Computed values

At the transition-state theory on ωB97M-V//r2SCAN+rVV10 level, the reaction O-H* + Ge2H6 → O-GeH3* + GeH4 on a-SiO2 (4.1 OH/nm²) (1.45 nm² supercell, gas pressure 10 Pa) (remark: r2SCAN+rVV10 missed its lab check on sticking probabilities; one patch of a glass that a learned potential made; the slab has a lower form; with estimated vibrations) shows a log10 of the site-normalized net reaction rate in s⁻¹ at 150 °C, with competing channels neglected of -20.3, a log10 of the site-normalized net reaction rate in s⁻¹ at 250 °C, with competing channels neglected of -16.4, a log10 of the site-normalized net reaction rate in s⁻¹ at 350 °C, with competing channels neglected of -13.8 and a log10 of the site-normalized net reaction rate in s⁻¹ at 450 °C, with competing channels neglected of -11.8.